According to DFT (r2SCAN), YSc$_{4}$InN$_{6}$ (C2/m) (+2.4% biaxial strain in (001), no Poisson relaxation) has a calculated band gap of 1.13 eV. According to PBE+U, K2CoMnF8 (P21/c) has a magnetic moment of 0.00 μB per atom.